Computed values

[PBEsol-1/2] cubic Na₃SbSe₄: difference between the minimum direct gap and the fundamental gap in PBEsol-1/2 = 0.00 eV